Simulation summary

[MACE-MPA-0+D3(BJ) (machine-learned potential)] InSc2N3 [I4/mmm, no. 139], +1.5% strain applied along the [110] axis: strain energy = 2.264 meV per atom, uniaxial stress (+ tensile, − compressive) = 4.032 GPa
[MEAM (force field)] Fe2Mn [P-3m1, no. 164], (10-10) plane strained biaxially by -1.5%: strain energy = 5.346 meV per atom, average of the two in-plane principal stresses (tension taken as positive) = -4.869 GPa
[PET-OMat-S (machine-learned potential)] In3P2As [Imm2, no. 44], +4.5% [100] uniaxial strain, lateral dimensions fixed: strain energy = 16.02 meV per atom, uniaxial stress (+ tensile, − compressive) = 4.007 GPa
[GFN1-xTB (tight binding)] WMo3S5Se3 [P3m1, no. 156], (0001) plane strained biaxially by -1.6% (remark: doubtful: it relaxed to a cell whose proportions differ from the given one's by over 8%): strain energy = 5.641 meV per atom, average of the two in-plane principal stresses (tension taken as positive) = -3.150 GPa
[DFT-PBE] AlGaPSb [R3m, no. 160], (0001) plane strained biaxially by +2%: strain energy = 8.095 meV per atom, average of the two in-plane principal stresses (tension taken as positive) = 2.562 GPa
[PET-OMAD-S (machine-learned potential)] InAlBi2 [Pmmm], +3.6% shear strain between [001] and [100]: strain energy = 1.903 meV per atom, τ = 0.639 GPa
[DFT-PBEsol] CdAs2O6 [P-31m, no. 162], (0001) plane strained biaxially by +3%: strain energy = 23.45 meV per atom, average of the two in-plane principal stresses (tension taken as positive) = 11.09 GPa
[PET-OMat-S (machine-learned potential)] InTe, sheet, +1% biaxial strain in its plane: strain energy = 1.344 meV per atom, average in-plane stress σ_2D (+ tensile, − compressive) = 0.500 N/m
[Tersoff (force field)] α-quartz SiO2 [P3221, no. 154], (0001) plane strained biaxially by +2%: strain energy = 3.591 meV per atom, average of the two in-plane principal stresses (tension taken as positive) = 2.095 GPa
[DFT-PBEsol] Sn3GeSi8 [Cm, no. 8], +1% strain applied along the [010] axis: strain energy = 0.996 meV per atom, uniaxial stress (+ tensile, − compressive) = 1.254 GPa
[SevenNet-l3i5 (machine-learned potential)] NiAs-type MoN, (10-10) plane strained biaxially by +0.75%: strain energy = 2.104 meV per atom, average of the two in-plane principal stresses (tension taken as positive) = 4.411 GPa
[PET-OMat-S (machine-learned potential)] CoRu4 [R-3m, no. 166], (0001) plane strained biaxially by -2.4%: strain energy = 31.87 meV per atom, average of the two in-plane principal stresses (tension taken as positive) = -17.18 GPa
[DFT-PBEsol] MgSiO3 [R3c, no. 161], -1.5% strain applied along the [0001] axis: strain energy = 1.782 meV per atom, uniaxial stress (+ tensile, − compressive) = -4.573 GPa
[DFT-r2SCAN] Sr2PdO3 [Immm], +1.5% biaxial strain in the (100) plane: strain energy = 5.971 meV per atom, average of the two in-plane principal stresses (tension taken as positive) = 4.322 GPa
[SevenNet-l3i5 (machine-learned potential)] C14 Laves phase TiFe2 [P63/mmc], -4.5% biaxial strain in the (0001) plane, other dimensions held: strain energy = 27.55 meV per atom, average of the two in-plane principal stresses (tension taken as positive) = -14.84 GPa
[DFT-PBEsol] TiHfPb2O6 [Pmm2, no. 25], (100) plane strained biaxially by +1%: strain energy = 1.613 meV per atom, average of the two in-plane principal stresses (tension taken as positive) = 2.160 GPa
[DFT-PBE] InN, (10-10) plane strained biaxially by +0.75%: strain energy = 1.019 meV per atom, average of the two in-plane principal stresses (tension taken as positive) = 1.550 GPa
[SevenNet-l3i5 (machine-learned potential)] MoCrN2 [Cm, no. 8], +2.4% (100) biaxial strain, out-of-plane dimension fixed: strain energy = 23.96 meV per atom, average of the two in-plane principal stresses (tension taken as positive) = 16.32 GPa
[SevenNet-l3i5 (machine-learned potential)] ZrHfCN [R3m, no. 160], (0001) plane strained biaxially by -3%: strain energy = 34.08 meV per atom, average of the two in-plane principal stresses (tension taken as positive) = -15.36 GPa
[MEAM (force field)] MnFe2Ni9 [Cmmm], -1% biaxial strain in the (001) plane: strain energy = 1.804 meV per atom, average of the two in-plane principal stresses (tension taken as positive) = -2.600 GPa
[MACE-MPA-0 (machine-learned potential)] 2H-GaAs, +3.6% strain applied along the [0001] axis: strain energy = 11.17 meV per atom, uniaxial stress (+ tensile, − compressive) = 4.071 GPa
[DFT (LDA)] SnSiO4 [Cmmm, no. 65], (001) plane strained biaxially by +1.6%: strain energy = 6.469 meV per atom, average of the two in-plane principal stresses (tension taken as positive) = 6.380 GPa
[SevenNet-0 (machine-learned potential)] epsilon-FeSi [P213, no. 198], -3% strain applied along the [001] axis: strain energy = 4.775 meV per atom, uniaxial stress (+ tensile, − compressive) = -4.864 GPa
[DFT-PBE] AuNaF4 [I4/mcm, no. 140], +2% (110) biaxial strain, out-of-plane dimension fixed: strain energy = 2.315 meV per atom, average of the two in-plane principal stresses (tension taken as positive) = 1.247 GPa